First-principles data

## (110) Ag8In2Sn surface in C2/m, 8.1 Å film
HSE06 results
remark: doubtful: it includes the strain energy of another functional's geometry
E_surf: 0.8 J m⁻²

## FeIr2 in P-3m1, Ru substituting for Fe, 1 in 9
MACE-MPA-0 (machine-learned potential) results
energy of substitution: 0.2 eV